Calculated properties

Compound; Method; Remark; Work of decohesion to relaxed, pristine free surfaces [J/m2]
twin boundary on (21-31) in hcp Ti; r2SCAN meta-GGA; "not checked against measurements; r2SCAN puts another bulk phase lower; may depend on the cell's size; the boundary is a wide layer"; 3.42
the Σ41 (540)[001] symmetric tilt grain boundary in CsCl-type RhAl; r2SCAN meta-GGA; "not checked against measurements; a lower structure may exist"; 2.87